Within DFT-HSE06, SnNaAs (P3m1, #156) is found to have a Debye temperature from elastic constants of 209.6 K.

Within DFT-PBEsol, TlSbBr₆ (C2/m, #12) is found to have a Debye temperature from elastic constants of 84.81 K.

Within DFT-PBEsol, Sr2CaO3 (P-3m1) is found to have a Debye temperature from elastic constants of 489.2 K.

Within DFT-HSE06, AuPtRhTi (Pmmm, #47) is found to have a Debye temperature from elastic constants of 372.6 K.

GaCoIrSc (F4̄3m, #216) was studied in DFT-PBEsol, where its Debye temperature from elastic constants equals 390.7 K.

Within DFT-PBEsol, CaMg₂NBi (P4/mmm, #123) is found to have a Debye temperature from elastic constants of 388.7 K.

Within PET-MAD-S 1.6 (machine-learned potential), PbSnHgMgP₄ (I4̄, #82) is found to have a Debye temperature from elastic constants of 238.7 K.

Within PET-MAD-S 1.6+D3(BJ) (machine-learned potential), ordered In₀.₆Al₀.₄P (Imm2, #44) is found to have a Debye temperature from elastic constants of 351.5 K.

NbFePbSrO₆ (F4̄3m, #216) was studied in PET-OMat-S (machine-learned potential) (remark: not the ground state), where its Debye temperature from elastic constants equals 476.3 K.

Ru2CuAl (P4/mmm) was studied in DFT-r2SCAN, where its Debye temperature from elastic constants equals 487.7 K.

Within PET-OMAD-S (machine-learned potential), GaBP2 (Pmc21) is found to have a Debye temperature from elastic constants of 587.0 K.

ordered ZnS₀.₈Te₀.₂ (Imm2, #44) was studied in Stillinger-Weber (force field), where its Debye temperature from elastic constants equals 317.0 K.

chalcopyrite zinc silicon nitride was studied in DFT-PBEsol, where its Debye temperature from elastic constants equals 752.6 K.

Within BLYP+U, HfKF₅ (Immm, #71) is found to have a Debye temperature from elastic constants of 223.6 K.

Within DFT-PBEsol, SnHfTi₂ (Cmcm, #63) is found to have a Debye temperature from elastic constants of 334.4 K.

Within MACE-MPA-0 (machine-learned potential), ZnHg₂CdS₄ (Amm2, #38) is found to have a Debye temperature from elastic constants of 200.0 K.

PdMoNb₂ (P4/mmm, #123) was studied in DFT-PBEsol, where its Debye temperature from elastic constants equals 335.3 K.

AgAuSn (R-3m) was studied in PET-MAD-S 1.6 (machine-learned potential), where its Debye temperature from elastic constants equals 122.8 K.

SnPb₃O₆ (R3̄, #148) was studied in DFT-r2SCAN, where its Debye temperature from elastic constants equals 321.5 K.

Within DFT-PBEsol, AuRb₂Br (P4/mmm, #123) is found to have a Debye temperature from elastic constants of 137.5 K.

Within DFT-PBEsol, AgYSi (P6̄m2, #187) is found to have a Debye temperature from elastic constants of 357.7 K.

Within DFT-PBEsol, Hf₃Si₃N₈ (R3̄m, #166) is found to have a Debye temperature from elastic constants of 519.9 K.

AlGa₃PSb₃ (Amm2, #38) was studied in DFT-PBEsol, where its Debye temperature from elastic constants equals 282.5 K.

RhMo (P4/mmm, #123) was studied in PET-OMAD-S (machine-learned potential), where its Debye temperature from elastic constants equals 478.3 K.

Rb2MnSnS4 (I-42m) was studied in MACE-MPA-0 (machine-learned potential), where its Debye temperature from elastic constants equals 208.0 K.

Within DFT-PBEsol, AlZr₂Mg (I4/mmm, #139) is found to have a Debye temperature from elastic constants of 345.4 K.

In the lab, Cr3Si (Pm-3n) shows a Debye temperature of 439 K (film, Bloch-Grüneisen fit with parallel resistor, resistivity fit). trichromium silicide (Cr₃Si) (Fm3̄m, #225) was studied in DFT-PBEsol, where its Debye temperature from elastic constants equals 549.5 K.

Within WC, AlAuSr₂ (R3m, #160) is found to have a Debye temperature from elastic constants of 131.9 K.

Within DFT-PBEsol, SnLi₄SiS₆ (Cm, #8) is found to have a Debye temperature from elastic constants of 295.9 K.

Within DFT-PBEsol, IrGa2 (Fm-3m) is found to have a Debye temperature from elastic constants of 211.8 K.

Na2CaSnBr6 (R3) was studied in DFT-PBEsol, where its Debye temperature from elastic constants equals 150.9 K.

Sn₃In₅Ni₄ (P4̄3m, #215) was studied in DFT-PBEsol, where its Debye temperature from elastic constants equals 281.2 K.